First-principles data

We ran RPBE on SrBeSi [P63/mmc] (compare: mixture) and found that its RPBE band gap is 0.00 eV.

We ran RPBE on Ba2As [P-3m1] (compare: mixture) and found that its RPBE band gap is 0.00 eV.

We ran RPBE on Y4Te4I [I4/m] (compare: mixture) and found that its RPBE band gap is 0.00 eV.

When Co11Ga [P-3m1] (compare: mixture) is calculated with RPBE, the RPBE band gap is 0.00 eV.

When Hf5Si3 (hafnium silicide) [P6_3/mcm] (compare: mixture) is calculated with RPBE, the RPBE band gap is 0.00 eV.

We ran RPBE on Ca2HfO4 (calcium hafnium oxide) [Pmc2_1] (compare: mixture) and found that its RPBE band gap is 4.42 eV.

We ran RPBE on the Zr-Mo-Al compound Zr2MoAl3 [P6_3/mmc] (compare: mixture) and found that its RPBE band gap is 0.00 eV.

We ran RPBE on BeSiP2 [I-42d] (compare: mixture) and found that its RPBE band gap is 1.32 eV.